Calculated properties

## tetragonal Cu2LiSe2 [P-4m2]
r2SCAN results
theoretical density: 5.05 g/cm³
decomposition energy (negative if stable): 34 meV atom⁻¹
E_coh: 3.42 eV atom⁻¹
D(E_F): 0.43 per eV per atom